BEEF-vdW on rescaled rev-vdW-DF2 geometries run on H absorbed interstitially just under the (100) surface of Mo, 8 H adatoms per cell (10.1 nm⁻²), the most weakly bound one moved to its preferred subsurface site no deeper than 2.15 Å while the rest remain adsorbed (remark: the same calculation in rev-vdW-DF2 missed its lab check on pure metals) finished: energy relative to H on the surface = 0.91 eV
RPBE on rescaled rev-vdW-DF2 geometries run on subsurface interstitial H under the Al-terminated γ-TiAl(110) surface, indices of the four-atom cell, the most weakly bound atom of an adsorbed layer of 10.2 H atoms/nm² (7 per cell), with the others left on the surface, most stable site 2.15 to 5 Å deep (remark: the same calculation in rev-vdW-DF2 missed its lab check on pure metals) finished: energy relative to H on the surface = 0.30 eV
rev-vdW-DF2 run on H incorporated interstitially just under the mixed Si–Ti termination of TiSi(210), axes b < c < a, the most weakly bound atom of an adsorbed layer of 10.3 H atoms/nm² (10 per cell), with the others left on the surface, most stable site 2.15 to 4.3 Å deep (remark: this method missed its lab check on pure metals) finished: energy relative to H on the surface = 0.13 eV